Computed values

Formula, Space group, Theory, Heat of formation [eV per atom], measured
Li2IrIn, F-43m, r²SCAN, -0.32, -
Ir5Zn2GeB2, Pmmm, r²SCAN, -0.20, -
LuRhCd4, F-43m, r²SCAN, -0.16, -
AgBi2, R3m, r²SCAN, 0.22, -
orthorhombic barium bromide, Pnma, r²SCAN, -2.55, formation enthalpy -757.3 kJ/mol (298 K)
Er3CuSiS7, P63, r2SCAN+rVV10, -1.78, -
KInMo2O8, P-3m1, r²SCAN, -2.13, -
LaIBr2, P21/m, r2SCAN+rVV10, -2.12, -
copper scandium oxide, P2/c, r²SCAN, -2.55, -
BaLa2ZnS5, I4/mcm, r²SCAN, -2.18, -
ZrSiTe, P4/nmm, PBE, -0.81, -
MAX-phase Hf2SnN, -, r²SCAN, -1.09, -
spinel magnesium scandium selenide, -, HSE06, -1.80, -
RbNa2, Imma, r²SCAN, 0.03, -
CsHg2, Imma, r2SCAN+rVV10, -0.28, -
ZrMoC2, P63/mmc, r²SCAN, -0.59, -
KCa3(CO3)2F3, P321, r²SCAN, -2.75, -
beta-strontium imide, -, r2SCAN+rVV10, -0.87, -
Y2TlC, P63/mmc, r2SCAN+rVV10, -0.53, -
VRh, Cmmm, r²SCAN, -0.44, -
Sc2PbC MAX phase, -, r²SCAN, -0.75, -
Ti2Ta2O, C2/m, r²SCAN, -1.13, -
NH2Cl, P21, r2SCAN+D4, -0.12, -
RbMg4PbBi2, P4/mmm, r2SCAN+rVV10, -0.36, -
PdAs, P63/mmc, r²SCAN, -0.29, -
RbBaP, P4/nmm, r2SCAN+rVV10, -0.82, -
TlTe2, I4/mmm, r2SCAN+rVV10, -0.12, -
BaNiO2, Cmcm, r²SCAN, -2.06, -
HgICl, I212121, HSE06+D3, -0.54, -
CsBa3SnBi, R3m, r²SCAN, -0.75, -
Cs2BaHg2F4, C2/m, r2SCAN+rVV10, -2.53, -
Cs2LaAcO4, P-3m1, HSE06, -2.56, -